When the (100) surface of InGa$_2$Sn (space group P4/nmm) (7.4 Å film) is calculated with DFT-PBEsol, the specific surface energy is 0.41 J m⁻².
We ran hybrid DFT (HSE06) on Al2 Cu4 Ga1 In1 S8 (space group Amm2, No. 38) and found that its 50th-percentile optical transition energy is 7.222 eV and its ΔH$_{mix}$ relative to Cu$_2$InAlS$_4$ (I$\bar{4}$2m) and Cu$_2$GaAlS$_4$ (I$\bar{4}$2m) is 5.024 meV per atom.
We ran HISS+SOC on Cs$_3$IrH$_6$ (space group Fm$\bar{3}$m) and found that its theoretical smallest direct gap is 4.316 eV.
We ran DFT (r2SCAN) on ordered PdSe$_{0.25}$S$_{0.75}$ (space group P$\bar{1}$) and found that its ΔH$_{mix}$ relative to PdSe (P42/m) and PdS (P42/m) is 3.797 meV per atom.
When the (100) surface of Hf$_2$PtAu (space group P2$_1$/m) (10.2 Å film) is calculated with DFT-PBEsol (remark: doubtful), the DOS within ~0.2 eV of E$_F$ is 0.655 states/eV per atom.
We ran MACE-MPA-0 (machine-learned potential) on Ti$_2$NiZn$_5$ (space group I4/mmm) and found that its polycrystalline shear modulus in the Voigt-Reuss-Hill approximation is 44.98 GPa, its modulus of elasticity (Hill average) is 118.5 GPa, its elastic stiffness coefficient c$_{11}$ is 162.2 GPa, its elastic stiffness coefficient c$_{12}$ is 57.11 GPa, its elastic stiffness coefficient c$_{13}$ is 100.9 GPa and its elastic stiffness coefficient c$_{33}$ is 130.8 GPa.
We ran DFT-PBEsol on O substituting for N in OsCd2C6N6 (space group P-31m) (1 in 18) and found that its theoretical maximum gap around the Fermi energy is 2.464 eV and its theoretical gap between the highest occupied and lowest unoccupied levels is 0.000 eV.
We ran optB86b-vdW on Sc$_8$RuCu$_2$ (space group C2/m) (remark: doubtful: it includes the strain energy of another functional's geometry) and found that its heat of formation is -0.25 eV per atom.
We ran hybrid DFT (HSE06) on Ag$_\text{Sr}$ (4-fold site) in strontium hafnium oxide (space group Cmcm) (1 in 8) and found that its theoretical maximum gap around the Fermi energy is 4.085 eV, its theoretical gap between the highest occupied and lowest unoccupied levels is 1.491 eV, its total spin magnetic moment of the cell is 1 μB and its maximum site-projected spin moment is 0.380 μB. Experiment gives undoped SrHfO3 (cubic perovskite, Pm-3m) a band gap of 6.1 eV.
When neutral Se$_\text{S}$ (site 1 of 2) in Ge$_5$S$_2$Se$_2$Te (space group R3m) (40-atom cell, from the pure elements) is calculated with AM05 (remark: doubtful: it includes the strain energy of another functional's geometry), the E$_f$ is -0.16 eV.
We ran DFT-PBEsol on B$_\text{Si}$ in chalcopyrite zinc silicon diphosphide (space group I$\bar{4}$2d) (1 in 8) and found that its theoretical maximum gap around the Fermi energy is 1.139 eV and its theoretical gap between the highest occupied and lowest unoccupied levels is 0.000 eV. As measured, undoped ZnSiP2 (I-42d) has a band gap of 2.14 eV (124 K, pseudodirect or indirect, weak, E perpendicular to c, possibly defect-related, absorption).
When the (100) surface of Cs$_2$SnCl$_2$I$_2$ (space group I4/mmm) (13.8 Å film) is calculated with DFT (r2SCAN), the specific surface energy is 0.15 J m⁻².